DFT results

With DFT (r2SCAN), we obtain for BaSrCaH4Cl2 (I4mm) an electronic permittivity by r2SCAN of 3.48.
Calculations on Cu4Ga3AlTe8 (P-4) with DFT (r2SCAN) yield an electronic permittivity by r2SCAN of 10.75.
Calculations on Cu3ZnGa2Si5AsP12 (I-4) with DFT (r2SCAN) yield an electronic permittivity by r2SCAN of 12.23.
With DFT (r2SCAN), we obtain for LaMoB4 (Pbam) an electronic permittivity by r2SCAN of 28.45.
With DFT (r2SCAN), we obtain for tetragonal NbO(PO4) an electronic permittivity by r2SCAN of 3.90.
With DFT (r2SCAN), we obtain for AcI3 (P6_3/mmc) an electronic permittivity by r2SCAN of 3.36.
With DFT (r2SCAN), we obtain for CuAlGe2N4 (Pc) an electronic permittivity by r2SCAN of 5.85.
Calculations on In2B3N3Se3 (P2) with DFT (r2SCAN) yield an electronic permittivity by r2SCAN of 3.39.
Calculations on ordered Mg0.75Hg0.25Se (P-43m) with DFT (r2SCAN) yield an electronic permittivity by r2SCAN of 5.33.
With DFT (r2SCAN), we obtain for K2PtTe2 (Immm) an electronic permittivity by r2SCAN of 6.37.
Calculations on SiTeS (P2_1/c) with DFT (r2SCAN) yield an electronic permittivity by r2SCAN of 5.71.
Calculations on Ca3(PO4)2 (R-3) with DFT (r2SCAN) yield an electronic permittivity by r2SCAN of 3.03.
Calculations on CuAl3PN5 (P-42_1m) with DFT (r2SCAN) yield an electronic permittivity by r2SCAN of 4.93.
Calculations on cubic Lu2Ge2O7 with DFT (r2SCAN) yield an electronic permittivity by r2SCAN of 4.09.
Calculations on Ca3WO6 (R-3) with DFT (r2SCAN) yield an electronic permittivity by r2SCAN of 3.72.
With DFT (r2SCAN), we obtain for GeBr2 (Pnma) an electronic permittivity by r2SCAN of 4.66.
With DFT (r2SCAN), we obtain for GeSi8C9 (P3m1) an electronic permittivity by r2SCAN of 6.71.
Calculations on Na2WO4 (Fd-3m) with DFT (r2SCAN) yield an electronic permittivity by r2SCAN of 2.73.
With DFT (r2SCAN), we obtain for ordered In0.75Ga0.25N (I-42m) an electronic permittivity by r2SCAN of 8.91.
With DFT (r2SCAN), we obtain for Ba2CdAs2 (Cmc2_1) an electronic permittivity by r2SCAN of 9.43.
With DFT (r2SCAN), we obtain for LaTeCl (Pnma) an electronic permittivity by r2SCAN of 7.40.
With DFT (r2SCAN), we obtain for chalcopyrite CdSiAs2 an electronic permittivity by r2SCAN of 11.28. In the lab, it shows an electronic permittivity of 11.6 (in the basal plane).
With DFT (r2SCAN), we obtain for K3Na2In4I9 (I4/mmm) an electronic permittivity by r2SCAN of 4.92.
Calculations on K5Bi4InSe2S8 (R-3m) with DFT (r2SCAN) yield an electronic permittivity by r2SCAN of 6.74.
With DFT (r2SCAN), we obtain for SrCaSiO4 (Pnma) an electronic permittivity by r2SCAN of 2.77.
With DFT (r2SCAN), we obtain for PdGa5Al3O14 (P1) an electronic permittivity by r2SCAN of 4.47.
Calculations on CaGaAlSiN4 (P3_1) with DFT (r2SCAN) yield an electronic permittivity by r2SCAN of 4.79.
Calculations on ZnHfN2 (P3m1) with DFT (r2SCAN) yield an electronic permittivity by r2SCAN of 7.46.
Calculations on HgZn3O4 (C2) with DFT (r2SCAN) yield an electronic permittivity by r2SCAN of 5.08.
With DFT (r2SCAN), we obtain for BiAlWO6 (P2_1/c) an electronic permittivity by r2SCAN of 5.04.
With DFT (r2SCAN), we obtain for Zn2Be3Te5 (Cmc2_1) an electronic permittivity by r2SCAN of 7.16.
Calculations on ZnAl2GeAs4 (I-42m) with DFT (r2SCAN) yield an electronic permittivity by r2SCAN of 10.35.